r²SCAN gives the Zr-Nb-Mn compound ZrNbMn (space group Imma) a bulk modulus of 115 GPa.
r²SCAN predicts that Sr3CaRu2O9 (strontium calcium ruthenium oxide) (space group P21/c) has a bulk modulus of 138 GPa.
r²SCAN gives the Sc-Mo-Ru compound Sc3MoRu4 (space group R-3m) a bulk modulus of 185 GPa.
r2SCAN+rVV10 predicts that MgMn3Te4 (magnesium manganese telluride) (space group P-4m2) has a bulk modulus of 41 GPa.
r²SCAN predicts that the Ta-W-Al compound TaWAl6 (space group P4/mmm) has a bulk modulus of 150 GPa.
r2SCAN+rVV10 predicts that GaHCl2 (space group C2/c) has a bulk modulus of 9 GPa.
r2SCAN+U gives Y4MgMn3O12 (yttrium magnesium manganese oxide) (space group P-1) a bulk modulus of 178 GPa.
r2SCAN+U predicts that Ag2CrF6 (silver chromium fluoride) (space group P-1) has a bulk modulus of 38 GPa.
r²SCAN predicts that V32N3 (vanadium nitride) (space group P2/m) has a bulk modulus of 208 GPa.
r²SCAN gives orthorhombic MnCoGe a bulk modulus of 152 GPa.
r²SCAN predicts that the Nb-Ni compound Nb2Ni7 (space group C2/m) has a bulk modulus of 236 GPa.
r²SCAN gives Ce2Rh15Si7 (cerium rhodium silicide) (space group Pm-3m) a bulk modulus of 222 GPa.
r²SCAN predicts that La2Cu2AsO2S (space group P4mm) has a bulk modulus of 84 GPa.
r²SCAN predicts that the Mg-Ni-Ag compound Mg4NiAg3 (space group P4/mmm) has a bulk modulus of 76 GPa.
r²SCAN gives VIr3Al2 (space group P4/mmm) a bulk modulus of 256 GPa.
r²SCAN gives V2SiC (space group P63/mmc) a bulk modulus of 220 GPa.
r²SCAN gives the Mg-Hf-Rh-Zn compound MgHfRhZn (space group F-43m) a bulk modulus of 130 GPa.
r²SCAN gives Mn2Co2NiRhGa2 (space group P-4m2) a bulk modulus of 178 GPa.
r²SCAN predicts that WMn2B4 (tungsten manganese boride) (space group Immm) has a bulk modulus of 274 GPa.
r²SCAN gives ZrTiMn11 (space group Cm) a bulk modulus of 73 GPa.
r²SCAN predicts that Ag2MgF5 (silver magnesium fluoride) (space group Pbcn) has a bulk modulus of 38 GPa.
r2SCAN+rVV10 gives MnSnS4 (space group P2/m) a bulk modulus of 38 GPa.
r²SCAN gives the Y-Hf-Ir compound YHfIr2 (space group P4/mmm) a bulk modulus of 168 GPa.
r²SCAN gives BaSc2F8 (barium scandium fluoride) (space group C2) a bulk modulus of 48 GPa.
r²SCAN predicts that the Y-Ni-Zn compound YNi4Zn (space group Cmmm) has a bulk modulus of 151 GPa.
r²SCAN predicts that the Nd-Zn compound Nd2Zn17 (space group R-3m) has a bulk modulus of 92 GPa.
r²SCAN gives Y5S6 (yttrium sulfide) (space group C2/m) a bulk modulus of 78 GPa.
r²SCAN predicts that Nb3CP (space group Cmcm) has a bulk modulus of 235 GPa.
r²SCAN predicts that the Ba-Rh-Ga compound Ba2Rh5Ga4 (space group Fmmm) has a bulk modulus of 97 GPa.
r²SCAN gives Ba3In2Ge2 (barium indium germanide) (space group Immm) a bulk modulus of 34 GPa.
r²SCAN predicts that BiO2 (bismuth oxide) (space group I41/amd) has a bulk modulus of 115 GPa.
r2SCAN+U predicts that MgMo2O2(PO4)2 (space group P1) has a bulk modulus of 90 GPa.